Simulation summary

Formula	System	Theory	Remark	Result
amorphous In-Ga-Zn oxide (In:Ga:Zn = 1:1:2)	Ga atom (bonded to 4 O; 3.85 Å from the defect) at an O vacancy holding one H (charge -1; as H on metal; the missing O was bonded to 2 In and 2 Zn; nearest metals In at 1.7 Å, Zn at 1.9 Å, Zn at 2.0 Å, Zn at 2.6 Å and Zn at 3.3 Å)	LAK on r2SCAN geometries	such values missed their lab check; a learned potential made the glass; it may ionize in a larger cell; metals trap two of the electrons, and in HSE06 such forms are almost never as stable as charge +1; includes a lasting rearrangement of the glass	quadrupole interaction constant C_Q of the ⁷¹Ga nucleus 22.0 MHz
reaction chd* → cyclo[CH2CHCHCHCHCH]* + H* on Si-terminated C49-TiSi2(021) (axes a < c < b)	chd: 1,3-cyclohexadiene	rev-vdW-DF2	-	stretched C-H bond length in the TS geometry (bond breaking) 1.41 angstrom; imaginary frequency of the transition state (magnitude, rigid slab) 904 cm^-1; net Bader charge of the adsorbate at the transition state -0.80 e; ΔZPE‡ (forward) -0.16 eV